Calculated properties

Formula	Space group	System	Method	Remark	E_CBM − E_CBM(CdTe) for the most stable facet in G₀W₀ [eV]
Ba2CdGe2O7	P-421m	(001) surface	band alignment in G0W0 (on r²SCAN's bands)	about 2.7 eV less on a face of like energy; a learned potential puts a cut that couldn't be used 0.10 J/m² lower	4.73